Crystal  Symmetry  Case  Functional  Remark  Result
Al4 C6 Hf2 Zr1  R3m  N substitutional on C (N_{C}) (site 2 of 6), site fraction 1/24  HSE06  -  N(E) within ~0.4 eV of EF 0.065 states/eV per atom
Pt1 Si1 Y1  Pnma  neutral Y interstitial (Y_{i}), 24 atoms per supercell  SOGGA  -  N(E) within ~0.4 eV of EF 0.397 states/eV per atom
Hf2Pt9Pd  P4/mmm  neutral Pd-on-Hf antisite, 24-atom cell  r2SCAN  doubtful  N(E) within ~0.4 eV of EF 0.962 states/eV per atom
Hf5 N5 Zr1  C2/m  neutral O interstitial (O_{i}), 44 atoms per supercell  HSE06  -  N(E) within ~0.4 eV of EF 0.280 states/eV per atom
Nb2Ru3Ni3Al4  P1  neutral Ni-on-Ru antisite (site 2 of 3), 36-atom cell  BEEF-vdW  -  N(E) within ~0.4 eV of EF 0.599 states/eV per atom
B1 Ga1 Sb2  R3m  -  PBEsol  -  N(E) within ~0.4 eV of EF 0.113 states/eV per atom
Pt1 Ti3  Pm-3n  Y substitutional on Pt (Y_{Pt}), site fraction 1/8  SOGGA  -  N(E) within ~0.4 eV of EF 1.180 states/eV per atom
Bi1 P11 Rh18  C2  -  r2SCAN  -  N(E) within ~0.4 eV of EF 0.389 states/eV per atom
Nb1 O4 V1  Pmma  neutral H interstitial (H_{i}), 24 atoms per supercell  r2SCAN  -  N(E) within ~0.4 eV of EF 0.267 states/eV per atom; spin polarization around the Fermi energy 62.16 %; net spin magnetic moment per cell 6.149 μ_B; largest local magnetic moment (spin contribution) 1.203 μ_B
Mg2AuAg  P4/mmm  neutral Ag vacancy, 32-atom cell  r2SCAN  -  N(E) within ~0.4 eV of EF 0.276 states/eV per atom
Hf2Ti3Rh  R-3m  neutral Hf-on-Ti antisite, 24-atom cell  r2SCAN  -  N(E) within ~0.4 eV of EF 1.177 states/eV per atom
S7 Se1 Sn1 W3  P3m1  neutral W vacancy defect (Vac_{W}) (site 2 of 3), 36 atoms per supercell  rev-vdW-DF2  -  N(E) within ~0.4 eV of EF 0.112 states/eV per atom
Al2 Au2 Y1  I4/mmm  neutral Al vacancy defect (Vac_{Al}), 25 atoms per supercell  HSE06  -  N(E) within ~0.4 eV of EF 0.421 states/eV per atom
Al1 Nb3 V8  P3m1  neutral Al-on-Nb antisite (Al_{Nb}) (next to 1 Al, 3 Nb and 12 V), 36 atoms per supercell  HSE06  -  N(E) within ~0.4 eV of EF 0.837 states/eV per atom
Cu5CoPt2Ni6  Cm  -  PBEsol  -  N(E) within ~0.4 eV of EF 1.202 states/eV per atom; spin polarization around the Fermi energy -47.35 %; largest local magnetic moment (spin contribution) 1.731 μ_B
La2PdSi3  Fmmm  neutral La vacancy (next to 4 Pd and 8 Si), 24-atom cell  PBEsol  -  N(E) within ~0.4 eV of EF 0.396 states/eV per atom